Simulation summary

At the r2SCAN+rVV10 level, a freestanding corundum-type Al2O3 (α phase, R-3c) nanosheet with (01-12) faces and a thickness of 8 cation layers (nitrogen incorporated at both surfaces, 1 × (2 N replacing 3 O) per side in each 24 Å² surface cell, axes of the 4.8 × 4.8 × 13.0 Å cell) (remark: not checked against measurements) shows a mean N–cation separation for N bonded to 4 cations in the interior of the film of 1.87 angstrom and an average Bader charge of μ4-N in the interior of the film of -2.37 e.